DFT-HSE06 predicts that w-BeO:Mg with Mg at 50% of cation sites (zero external stress, random alloy modelled by one Be₂₄Mg₂₄O₄₈ SQS) (remark: not checked against measurements) has an electromechanical coupling factor kt² of 22.6 %.
scalar-relativistic PBE0 gives a free pair of neutral strontium and thallium atoms (energies in the center-of-mass system, classical scattering by the repulsive branch of the lowest state identified) (remark: not checked against measurements) a σm at 100 eV of 5.64 Å², a σm at 300 eV of 3.54 Å², a σm at 1000 eV of 2.02 Å² and a σm at 3000 eV of 1.10 Å².
r2SCAN ΔSCF predicts that an O atom (bonded to 3 Al at 1.80 to 2.02 Å and 1 Ti at 2.10 Å; 2.0 Å into the amorphous Al2O3 from the electrode's outer plane) in a stack of TiN(001)–amorphous Al₂O₃–TiN(001) junction (remark: atoms' shifts narrowly missed their lab check; one small model of the interface; the stack has a lower, rebuilt form; the shift's zero is unsure by a few tenths of an eV) has an O 1s binding energy shift relative to the average in amorphous Al₂O₃ at 3 to 5.5 Å from the metal of -0.90 eV.
r2SCAN+rVV10 predicts that the reaction Si-H + HCl → Si-Cl + H2 of one molecule with one Si-H bond in amorphous Si₃₆N₂₂C₂₈H₅₄ (SiCN:H, [H] = 39 at.%) (one typical bond, r(Si–H) = 1.5 Å, CN(attacked Si) = 1 H + 1 N + 2 C, CN(leaving H) = 1 Si) (remark: not checked against measurements; the glass is a bond-switching model) has a relative energy ΔE of the reactant complex (free gas + empty glass = 0) of -0.45 eV.
DFT-r2SCAN gives phosphorus at the hafnium position in monoclinic HfO₂ (q = +1) (remark: such values missed their lab check) an initial-state O 1s core-level shift ΔEB with respect to the perfect crystal for the atom at 1.5 Å from the defect centre of 0.84 eV, an initial-state EB(defective) − EB(pristine) for O 1s, averaged over 3 atoms 1.6 Å from the defect center of 1.63 eV, an initial-state O 1s core-level shift ΔEB with respect to the perfect crystal for the atom at 2.9 Å from the defect centre of -0.49 eV, an initial-state O 1s core-level binding-energy shift relative to the perfect crystal (single atom 3.0 Å from the defect center, lower value of the 2 inequivalent sites at that distance) of -0.58 eV, an initial-state O 1s core-level binding energy shift relative to the pristine crystal for an atom 3.0 Å from the defect center (higher value of 2 inequivalent site types at that distance) of -0.50 eV and an initial-state O 1s core-level shift ΔEB with respect to the perfect crystal for the atom at 3.2 Å from the defect centre of 0.31 eV.
LC-ωPBE-D3(BJ)/SMD//B3LYP-D4 gives the aqueous cleavage of the Ge-Si bond of Ge(OSiH3)3-SiH3 (a cluster model of SiGe under its native oxide) by water (3 additional explicit water molecules, pure water, direct pathway without an adduct) (remark: this method missed its lab check) a relative Gibbs energy of the pre-reactive complex (25 °C, separated reactants as zero) of 25.0 kJ mol⁻¹, a free energy of activation (ΔG‡) measured from the separate reactants for Ge-Si bond rupture accompanied by Ge-O bond formation and hydrogen transfer at 25 °C of 187.8 kJ mol⁻¹ and a ΔG(separated reactants → product complex) at 25 °C of 11.8 kJ mol⁻¹.
RPBE-D3//r2SCAN+rVV10 predicts that SiH3(NMe2) adsorbed on fluorinated rutile TiO2(110), with 5.2 terminal F and 5.2 bridging F per nm² (coverage 0.87 per nm², reacted: its Si on 2 F, rearranged, and in the adsorbate 1 Si-H bond opened and 1 N-H bond formed) (remark: not checked against measurements; electrons probably enter the slab's conduction band, so it's sensitive to the cell and method; depends on the slab's thickness; the surface is metastable, as it has a lower form; other products may be lower) has a reactive chemisorption energy, gas-phase reference (negative = exothermic) of -3.25 eV.
scalar-relativistic MP2 predicts that an isolated pair of neutral Al and Rh atoms (lowest electronic state found, relative to the separate atoms) (remark: not checked against measurements) has a pair interaction energy at an interatomic distance of 0.5 Å of 1110.4 eV, a pair interaction energy at an interatomic distance of 0.6 Å of 630.7 eV, a pair interaction energy at an interatomic distance of 0.7 Å of 381.1 eV, a pair interaction energy at an interatomic distance of 0.8 Å of 238.6 eV, a pair interaction energy at an interatomic distance of 0.9 Å of 150.6 eV and a pair interaction energy at an interatomic distance of 1 Å of 93.79 eV.
ωB97M-V//ωB97X-D3(BJ) gives the gas-phase dissociation AsI3⁺ → AsI2⁺ + I (remark: not checked against measurements) an energy change on dissociation at 0 K of 0.92 eV.
PBE0-D3(BJ) gives the gas-phase reaction ZrF3Cl → ZrF3 + Cl (remark: not checked against measurements) a bond dissociation enthalpy, ΔH_298 of 490.5 kJ mol⁻¹ and an entropy change of the reaction at 298 K and 1 bar of 132 J/(mol K).
ωB97M-V//PBE0-D3(BJ) gives the gas-phase reaction SeMe(SMe) → SeMe + SMe (remark: not checked against measurements) a bond dissociation enthalpy, ΔH_298 of 227.8 kJ mol⁻¹, a ΔGr at 298 K and 1 bar of 184 kJ mol⁻¹, a ΔGr at 500 K and 1 bar of 154 kJ mol⁻¹ and a ΔGr at 700 K and 1 bar of 123 kJ mol⁻¹.
DFT-PBEsol predicts that hcp Re (at the r2SCAN equilibrium geometry) (remark: the lattice has imaginary phonons at 295 K in one or more functionals) has a ρλ along the a axis at constant λ of 6.95 ×10⁻¹⁶ Ω m², a resistivity–mean free path product for transport along c, constant-λ approximation of 4.49 ×10⁻¹⁶ Ω m² and a ρ×λ figure of merit (constant mean free path, from the isotropic average of the conductivity tensor) of 5.88 ×10⁻¹⁶ Ω m².
DFT-HSE06 gives Au on Al's site in wurtzite AlN [P63mc] (in its lowest form at each charge) (remark: not checked against measurements) a relaxation volume for q = -1, EF at the VBM of 10.2 Å3, a charge-state -1 relaxation volume, Fermi level pinned to the conduction band edge of 3.2 Å3, a ∂E^f/∂ε_biax, (001) plane, tensile ε > 0, q = -1, EF = VBM of -333 meV/% and a linear coefficient of E_f(ε) for uniaxial stress in the [100] direction, ε > 0 in tension, charge state -1, εF at the VBM of -118 meV/%.
r2SCAN+rVV10//rev-vdW-DF2 predicts that AlClF₂ adsorbate on Al₃Ta(110), Al-terminated (remark: the same calculation in rev-vdW-DF2 missed its lab check on binding energies) has a Gibbs free energy change on adsorption (harmonic) at 200 °C and 10 Pa of -1.38 eV, a Gibbs free energy change on adsorption (harmonic) at 300 °C and 10 Pa of -1.12 eV and a Gibbs free energy change on adsorption (harmonic) at 400 °C and 10 Pa of -0.86 eV.
rev-vdW-DF2 gives a bilayer of α-In2Se3 (fourfold side down) midway between AbBcA BcCaB and AbBcA CaAbC stacking (stacking listed bottom to top, anions in uppercase) (remark: not checked against measurements; rough, as the gap is nearly or fully closed; a layer's own planes slip at some shifts, so it may keep its form only by symmetry; sensitive to the choice of valence shells) an energy relative to AbBcA BcCaB stacking of 29.35 meV per unit cell and an interlayer distance between facing atomic planes of 3.114 angstrom.
DFT-PBEsol predicts that the band of the Si-O stretch of OH bonded to Si (the 2nd highest in wavenumber of 3 such; one mode per cell) at the reacting site after the step O-SiHCl2* + H2O → O-SiHCl(OH)* + HCl (earlier: SiHCl3 binds at O-H and loses Cl as HCl) on amorphous SiO₂ with a surface OH density of 4.1 nm⁻² (cell area 1.5 nm²) (remark: not checked against measurements; one small patch, and a learned potential made the glass; the product may have lower forms) has an IR band intensity per simulation cell (electric field along the surface normal) of 23 km/mol.
DD-PBE0 + transition-state theory with r2SCAN prefactors predicts that hydrogen interstitial (H_i) in amorphous In-Ga oxide with In:Ga = 2:1 (N = 180 atoms, sample 4) (remark: a learned potential made the glass; the activation energy is too high, to judge by measurements) has a lg(D / cm² s⁻¹) at 100 °C for q = +1 of -18.1, a lg(D / cm² s⁻¹) at 200 °C for q = +1 of -14.7, a lg(D / cm² s⁻¹) at 300 °C for q = +1 of -12.5 and a lg(D / cm² s⁻¹) at 400 °C for q = +1 of -10.9.
r2SCAN+rVV10 with PBEsol's Born charges and ε∞ predicts that a rutile TiO₂/HfO₂ (110) superlattice (2 then 2 cation planes per repeat, cell relaxed to zero stress and then held fixed, P1̄ symmetry, axes referred to ideal rutile with a ≤ b, one domain, 0 K) (remark: this method missed its lab check; undoped rutile TiO2 comes out much too soft) has a mean static dielectric constant ε0 of 47.7, a static permittivity ε⊥ perpendicular to the layers of 40.7, an a-axis static dielectric constant of 32.0, a static permittivity in the b direction of 33.0 and a c-axis static κ of 78.2.
r2SCAN on PBEsol geometries predicts that In solute substituting for Cu at the edge dislocation with Burgers vector 1/2⟨110⟩ in Cu [Fm3̄m, cubic] (b = 1/2⟨110⟩, line direction ⟨112⟩, slip plane (111), defect spacing of 8.7 Å along the line) (remark: this method missed its lab check) has a defect–dislocation interaction energy, with attraction counted as positive of 0.44 eV.
B2GP-PLYP-D3(BJ)//ωB97X-D3(BJ) predicts that the gas-phase dissociative electron attachment e⁻ + BH2Et → BH2⁻ + C2H5 (remark: not checked against measurements; a ground state's spin is unsure) has a thermodynamic threshold (T = 0 K) of 4.10 eV.
transition-state theory on rev-vdW-DF2//r2SCAN+rVV10 gives diethylzinc adsorbed on a full inhibitor layer of (dimethylamino)trimethylsilane (bound by SiMe3(NMe2) → SiC5H14N* + ½ H2; 2.0 per nm²) on bare Mo(110) (1.54 nm² cell) (remark: not checked against measurements; the adsorbed precursor has a lower state, perhaps behind a barrier; the inhibitors move aside, over an unknown barrier; with estimated vibrations) a kB T² d ln k_des/dT for molecular desorption at 250 °C of 0.80 eV, a log10(k_des/s⁻¹) for molecular desorption at 150 °C of 7.4, a log10(k_des/s⁻¹) for molecular desorption at 250 °C of 9.2 and a log10(k_des/s⁻¹) for molecular desorption at 350 °C of 10.5.
scalar-relativistic CCSD(T) predicts that an isolated system of two neutral lithium atoms (lowest-lying state found, measured from the free-atom dissociation limit) (remark: not checked against measurements) has a pair interaction energy at an interatomic distance of 0.6 Å of 28.57 eV, a pair interaction energy at an interatomic distance of 1.4 Å of 1.922 eV, a pair interaction energy at an interatomic distance of 1.5 Å of 1.349 eV, a pair interaction energy at an interatomic distance of 1.6 Å of 0.852 eV, a pair interaction energy at an interatomic distance of 1.8 Å of 0.066 eV and a pair interaction energy at an interatomic distance of 2 Å of -0.469 eV.
DFT-r2SCAN gives a Zn atom (neighbours O at 1.92, 1.94 and 2.03 Å; nearest metal Zn at 2.84 Å; 1.9 Å from the defect) at an O vacancy (charge +1; the missing O was bonded to 4 Zn; nearest metals Zn at 1.9 Å, Zn at 2.1 Å, Zn at 2.3 Å, Zn at 3.1 Å and In at 3.5 Å) in amorphous In-Ga-Zn oxide (In:Ga:Zn = 1:1:4) (remark: a learned potential made the glass; this form is never the stable one in HSE06) a s-orbital spin population in the atom's PAW sphere of 0.037 electrons, a p spin population ρp inside the atom's PAW sphere of 0.037 electrons and a d-projected spin population within the atomic PAW sphere of 0.009 electrons.
ωB97M-V/SMD//B3LYP-D4 predicts that the aqueous SiF₃-OSi(OH)₃ + HF reaction (Si–O cleavage, SiO₂ cluster model) (associative pathway, 3 additional explicit waters, etchant concentration 1 mol/L) (remark: this method missed its lab check) has a relative electronic energy of the pre-reactive complex (separated reactants set to zero) of -37.7 kJ mol⁻¹, a ΔE_elec of TS1 (Si–F formation, H transfer) vs. separated reactants of -34.1 kJ mol⁻¹, an electronic energy of INT1 (adduct) relative to the isolated reactants of -77.7 kJ mol⁻¹, an electronic energy of the second transition state relative to the separated reactants (Si-O forms and H transfer) of -53.6 kJ/mol, a ΔEel(separated reactants → adduct IM2) of -66.9 kJ mol⁻¹ and an electronic energy of TS3 (H transfer) relative to the separated reactants of -68.0 kJ mol⁻¹.